Crystal  Symmetry  System  Method  Result
FeCo3Ni2  P-1  -  HSE06  net magnetic moment 1.78 μB/atom
(110)-oriented Ga4 Mg5 Zn1 surface  P4/mmm, #123  9.3 Å film  r2SCAN  mean distance to the nearest neighbour 2.867 Å; distance between the film's outermost nuclei 7.302 Å; shortest distance between two atoms 2.794 Å
Au2 Ba1 Ca2  Cmc21, #36  neutral calcium on the barium site, 30-atom cell  PBEsol  density of states within about 0.4 eV of the Fermi level 0.710 states/eV per atom
(010)-oriented Bi1 Se3 Sn1 surface  P21/m, #11  8.1 Å film  r2SCAN  mean distance to the nearest neighbour 2.626 Å; distance between the film's outermost nuclei 6.233 Å; shortest distance between two atoms 2.504 Å